compound; symmetry; case; functional; remark; result
monoclinic HfO₂(001) after fluorination, with 7.6 F atoms/nm² in bridge sites; -; "C atom (bonded to O and Mo; one of 6 alike) of intact adsorbed Mo(CO)6, surface coverage 0.95 nm⁻²"; r2SCAN on r2SCAN+rVV10 geometries; "one of several forms of this termination; the surface is metastable, as it has a lower form"; "Bader atomic charge q(C) in the electronic ground state 0.92 e; net Bader charge of the core-ionized carbon atom, core-hole charge included 0.41 e; adsorbate Bader electron gain in the core-hole state (overstates charge transfer) 0.08; CLS_max − CLS_min for C 1s over like atoms (initial state) 0.46 eV"
4H-SiC; P63mc; Al on Si's site next to B on Si's site, 4H polytype, charge 0, on the Si site with 4 C at 1.88 to 1.89 Å and the Si site with 4 C at 1.89 to 1.90 Å; DFT (r2SCAN); -; "Bader charge of one C atom 0.9 Å from the defect center -2.56 e; Bader charge of one C atom 2.3 Å from the defect center -2.10 e; average Bader charge of 2 Si atoms 2.5 Å from the defect center 2.72 e; average Bader charge of 2 C atoms 2.6 Å from the defect center -2.76 e; average Bader charge of 2 C atoms 2.8 Å from the defect center -2.58 e; average Bader charge of 2 Si atoms 2.8 Å from the defect center 2.74 e"